Computed values

Mg-doped GaAs (F-43m, 8.1×10²⁰ cm⁻³, 3.7% of Ga sites substituted), periodic neutral impurities, r2SCAN lattice of the undoped host, spin-orbit coupling neglected / LAK on r2SCAN geometries (remark: the same calculation in HSE06 missed its lab check) / rise of the absorption edge (undoped host with as many holes in rigid bands): 0.454 eV / optical effective mass (undoped host with as many holes in rigid bands): 0.431 m_e / unscreened plasma energy (undoped host with as many holes in rigid bands): 1.61 eV
adsorbed Ir cluster of 6 atoms on alpha-cristobalite SiO<sub>2</sub> (101) having 4.9 NH<sub>2</sub> sites per nm², lowest-energy isomer identified, without surface reaction / PBEsol (remark: the same calculation in r2SCAN+rVV10 missed its lab check; may include a change of the surface itself; rests on an intact structure that is metastable against reacting with the surface; the program warned about an electronic state; the surface is metastable, as it has a lower form) / energy to detach one atom as an isolated adatom: 2.52 eV / energy to split into adsorbed clusters of 4 and 2 atoms: 3.47 eV
β-Si3N4(0001) with 6.0 OH and 6.0 NH per nm², reaction O-H* + RuCpEt(CO)2 → O-Ru(C5H5)(CO)2* + C2H6 (RuCpEt(CO)2 = dicarbonyl(cyclopentadienyl)(ethyl)ruthenium), 1.50 nm² cell, gas at 10 Pa / transition-state theory on rev-vdW-DF2//r2SCAN+rVV10 (remark: this method missed its lab check on sticking probabilities; the slab has a lower form) / Arrhenius activation energy of the reaction from the adsorbed state (250 °C): 1.14 eV / log10 of the rate constant of the reaction from the adsorbed state in s⁻¹ (250 °C): 1.4 / log10 of the reverse rate constant in s⁻¹ (250 °C): -3.6 / log10 of the reaction probability per collision (250 °C): -11.7
Al-for-Si substitution at the β-Si<sub>3</sub>N<sub>4</sub>(0001)/Si-terminated CoSi<sub>2</sub>(111) CSL interface, A = 0.49 nm² per solute, coincidence lattice of 4:1 surface meshes, azimuthal rotation 0°, Si<sub>3</sub>N<sub>4</sub> strained by -1.2% and -1.2% / RPBE (remark: the same calculation in r2SCAN missed its lab check; an idealized interface, with no sites tried inside the Si3N4; the fracture surfaces are metastable) / Rice-Wang change in the work of separation per solute atom (negative if embrittling) (solute on the CoSi2 fracture surface): 0.21 eV
elementary step POF<sub>3</sub>* + * → PF<sub>2</sub>O* + F* on Rh(111) / optB88-vdW//rev-vdW-DF2 (remark: not checked against measurements) / reaction energy (each species adsorbed separately): -0.60 eV
electron-induced fragmentation of gas-phase AlF into F⁺, a neutral aluminum atom and 2 outgoing electrons / r2SCAN-D4//ωB97X-D3(BJ) (remark: not checked against measurements) / thermochemical threshold energy at 0 K: 24.35 eV
cluster of 6 Ru atoms on the bare TiC(100) surface, lowest-energy structure lying parallel to the surface / r2SCAN+rVV10 / shortest Ru-Ru distance within the cluster: 2.38 Å / shortest distance to a surface C atom: 1.90 Å / net Bader charge on the cluster: -0.16 e / net Hirshfeld spin moment on the cluster: 2.8 μB / adhesion energy against the free cluster frozen in this shape (positive if bound): 16.27 eV
Σ33 (118)[1-10] symmetric tilt grain boundary in bcc Ta / PBEsol + spin-orbit coupling + Landauer transport (remark: the same calculation in r2SCAN missed its lab check) / specific resistance: 0.614 fΩ m² / mean electron reflection probability: 52.6 % / Landauer conductance per area: 0.8566 ×10¹⁵ S/m²
bimolecular oxidative-addition reaction between Ru(CO)<sub>4</sub>(g) and H<sub>2</sub>O(g) producing RuH(OH)(CO)<sub>4</sub>(g) / PBE0-D3(BJ)//ωB97X-D3(BJ) (remark: the same calculation in ωB97M-V missed its lab check on transition metals' reaction enthalpies) / reaction enthalpy at 298 K: -14.8 kJ/mol
the gas-phase dissociative electron attachment e⁻ + NbOBr2 → NbBr2 + O⁻ / ωB97M-V//ωB97X-D3(BJ) (remark: not checked against measurements) / thermochemical threshold energy at 0 K: 5.77 eV
a-GaZnO (Ga:Zn = 1:2), Zn atom (bonded to 4 O; 3.48 Å from the defect) at an O vacancy holding one H (charge -1; as H on metal; the missing O was bonded to 4 Zn; nearest metals Zn at 1.6 Å, Zn at 1.8 Å, Zn at 1.9 Å, Zn at 2.1 Å and Zn at 2.9 Å) / HSE06 on r2SCAN geometries (remark: such values missed their lab check; a learned potential made the glass; it may ionize in a larger cell; metals trap two of the electrons, and in HSE06 such forms are almost never as stable as charge +1) / quadrupole coupling C_Q of ⁶⁷Zn: 9.4 MHz
Al (Fm-3m), Ca on Al's site at the coherent twin boundary on (111) / PBEsol on rescaled r2SCAN geometries (VASP) (remark: not checked against measurements; the reference site may not be converged) / segregation energy (on the site nearest the fault plane, negative if bound): -0.041 eV / segregation energy (on the lowest site near the fault, negative if bound): -0.118 eV
clean TiN (100) facet, reaction [C6H6N]* + MoO2Cl2 → Cl* + [C6H6N]MoO2Cl at a full inhibitor layer of aniline (bound by aniline → C6H6N* + ½ H2; 4.5 per nm²), 1.78 nm² supercell / optB88-vdW//r2SCAN+rVV10 (remark: not checked against measurements) / reaction energy (from the separated reactants to the separated products): 0.09 eV
hydroxylated monoclinic HfO2(-111), with 2.3 terminal OH and 2.3 bridging OH per nm², reaction O-H* + AlCl3 → O-AlCl2* + HCl (first ligand exchange), 1.31 nm² supercell / HSE06-D3(BJ)//r2SCAN+rVV10 (remark: other bonds change too) / calculated gap of the thin slab with its surface states (after the step, with any gaseous product gone): 5.97 eV / highest occupied level of the slab (after the step, with any gaseous product gone, relative to vacuum): -8.04 eV / lowest unoccupied level of the slab (after the step, with any gaseous product gone, relative to vacuum): -2.08 eV
HF/GaAs(110) (0.7 molecules nm⁻² adsorbed on the clean surface), 1.35 nm² surface cell / RPBE//r2SCAN+rVV10 (remark: r2SCAN+rVV10 missed its lab check on level shifts) / shift of the vacuum level from the unmodified surface (against the potential deep in the slab): 0.21 eV
gas-phase dissociative electron attachment e⁻ + Se(OH)(OMe) → Se(OH) + OCH3⁻ / CCSD(T)//ωB97X-D3(BJ) (remark: not checked against measurements) / thermochemical threshold energy at 0 K: 0.96 eV
reaction 3 Ir(C2H4)2Cp(g) + 10 SiH3Cl(g) → Ir3Si5(s) + 3 CpH(g) + 5 SiCl2(g) + 6 C2H4(g) + 27/2 H2(g) / optB88-vdW//rev-vdW-DF2 (remark: this method missed its lab check, putting depositions too far uphill) / electronic reaction energy: 1.00 eV / reaction free energy with each gas at 1 bar (200 °C): -8.79 eV / reaction free energy with each gas at 1 bar (300 °C): -10.64 eV / reaction free energy with each gas at 1 bar (400 °C): -12.50 eV
gas-phase ion-pair formation e⁻ + 1,2,4,5-C6H2F4 → C6H2F3⁺ (SMILES Fc1[c]cc(F)c(F)c1) + F⁻ + e⁻, parent molecule: 1,2,4,5-tetrafluorobenzene / r2SCAN-D4//ωB97X-D3(BJ) (remark: not checked against measurements) / thermochemical threshold energy at 0 K: 10.93 eV
F on O's site in amorphous In-Ga-Zn oxide (In:Ga:Zn = 3:2:1), charge +1, as a fluoride ion, with F bonded to In at 2.11 Å, Zn at 2.16 Å, In at 2.39 Å / r2SCAN (remark: a learned potential made the glass) / highest harmonic wavenumber of the defect's atoms, with the host held: 404 cm-1 / Bader charge of that F: -0.79 e
exit-channel complex of the protolysis NbF<sub>5</sub>(g) + HI(g) → NbF<sub>4</sub>I(g) + HF(g), S = 0 / PW6B95-D3(BJ)//ωB97X-D3(BJ) (remark: not checked against measurements) / enthalpy at 298 K relative to the separated reactants: 12.7 kJ/mol
gaseous IrO2H, name: hydridodioxoiridium / binary-encounter-Bethe (BEB) theory on Hartree-Fock orbitals with an ωB97M-V threshold (remark: not checked against measurements; Hartree-Fock's electronic state may differ from DFT's) / electron-impact ionization rate coefficient (Maxwellian electrons, kT = 2 eV): 6.8e-17 m³/s / electron-impact ionization rate coefficient (Maxwellian electrons, kT = 3 eV): 7.4e-16 m³/s / electron-impact ionization rate coefficient (Maxwellian electrons, kT = 5 eV): 6.2e-15 m³/s / electron-impact ionization rate coefficient (Maxwellian electrons, kT = 10 eV): 4e-14 m³/s
Ta(HBr)NBr<sub>2</sub> adsorbed on (10-11)-oriented ε-TaN terminated by nitrogen atoms / r2SCAN+rVV10//rev-vdW-DF2 (remark: the same calculation in rev-vdW-DF2 missed its lab check; some starts fell apart, so it may be short-lived) / formation energy (against Ta(s), HBr(g), NH3(g) and H2(g)): -6.07 eV
aqueous cleavage of the Si-O bond of Si(OSiH3)2(SiH3)-OSiH3 (a cluster model of silicon's native oxide) by OH⁻, 3 additional explicit H₂O, etchant at 1 mol L⁻¹, associative reaction path / ωB97M-V/C-PCM//B3LYP-D4 (remark: this method missed its lab check) / Gibbs energy of the reactant complex relative to the separated reactants (25 °C): 46.8 kJ/mol / Gibbs energy of the first transition state relative to the separated reactants (Si-O forms, 25 °C): 40.5 kJ/mol / Gibbs energy of the intermediate relative to the separated reactants (adduct, 25 °C): -3.2 kJ/mol / Gibbs energy of the second transition state relative to the separated reactants (Si-O breaks, 25 °C): 21.3 kJ/mol / Gibbs energy of the product complex relative to the separated reactants (25 °C): -11.7 kJ/mol
fluorine in-diffusion at Mo(110), the most weakly bound atom of an adsorbed layer of 5.3 F atoms/nm² (3 per cell), with the others left on the surface, from its most stable site on the surface to that 2.15 to 4.3 Å deep / r2SCAN+rVV10 on rescaled rev-vdW-DF2 geometries (remark: not checked against measurements; the saddle leads to a state with another adatom moved) / overall barrier (without zero-point energy): 6.03 eV
ZnInGaO4 (R3m), interstitial F, ordered model, charge -1, no free-carrier scattering, 1e20 defects/cm³, 300 K, relaxation-time approximation / HSE06 (partly with r2SCAN force constants) + T-matrix and Boltzmann transport (remark: the same calculation in r2SCAN missed its lab check on dopants that give free carriers; the defect's scattering is probably a little low; the real, disordered material conducts heat much less well) / phonon frequency (below which 50% of the heat is carried): 1.5 THz / phonon mean free path (below which 50% of the heat is carried): 220 nm
gaseous GeH2Me2, name: dimethylgermane / binary-encounter-Bethe (BEB) theory on Hartree-Fock orbitals with an ωB97M-V threshold (remark: not checked against measurements) / peak total electron-impact ionization cross section: 10.1 Å² / electron energy at the peak of the ionization cross section: 68 eV
a shorted capacitor of wurtzite AlN (0001) between Ti-ended TiN(111) electrodes, 6 cation planes thick, rock-salt TiN strained to fit the film, abrupt single-domain model, planes counted from the interface that the polarization points away from / r2SCAN+rVV10 (remark: not checked against measurements) / mean cation Bader charge in cation plane 1: 2.39 e / mean cation Bader charge in cation plane 2: 2.40 e / mean cation Bader charge in cation plane 3: 2.40 e / mean cation Bader charge in cation plane 4: 2.40 e / mean cation Bader charge in cation plane 5: 2.40 e / mean cation Bader charge in cation plane 6: 1.46 e
gas-phase addition reaction of WOCl<sub>4</sub> with SiH<sub>4</sub> giving WH(SiH<sub>3</sub>O)Cl<sub>4</sub> / PBE0-D3(BJ)//ωB97X-D3(BJ) (remark: not checked against measurements) / activation enthalpy at 298 K (from separated reactants, singlet path): 91.2 kJ/mol
polar orthorhombic (Pca21) HfO<sub>2</sub> with Ti on 6.25% of the cation sites, on a (111) polar-phase template at 0% epitaxial strain, in its own energetically favored orientation, one Hf<sub>30</sub>Ti<sub>2</sub>O<sub>64</sub> quasirandom configuration / HSE06 on r2SCAN+rVV10 geometries (remark: not checked against measurements) / calculated band gap (counting any defect levels): 4.68 eV
cubic Y2O3 (Ia-3), B on Y's site, on the 8a site with 6 O neighbours at a mean 2.28 Å / r2SCAN / Bader charge of the B atom (defect charge +4): 2.40 e / Bader charge of the B atom (defect charge 0): 2.40 e
TiBr<sub>4</sub>* dissociation into TiBr<sub>3</sub>* and Br* on Si-terminated C54 TiSi<sub>2</sub>(111) with 8.8 Si adatoms per nm², surface cell area 1.36 nm² / optB88-vdW//rev-vdW-DF2 (remark: the same calculation in rev-vdW-DF2 missed its lab check on clean surfaces' barriers) / activation barrier from the adsorbed reactant: 0.32 eV / energy of the transition state relative to the gas-phase reactant: -0.48 eV / energy of the transition state less that on the clean surface, both relative to the gas: 0.28 eV
(2×1)-reconstructed Si(100) surface with each dimer atom capped by a single H, band of the scissor of CH2 bonded to two C (mixed with the antisymmetric deformation of CH3 bonded to C; one mode per cell) at the reacting site after the step Si-H* + Si(nPr)Cl3 → Si-Si(nPr)Cl2* + HCl, cell area 1.2 nm² / r2SCAN+rVV10 (remark: the product may have lower forms) / share of the named motion in the band: 71 %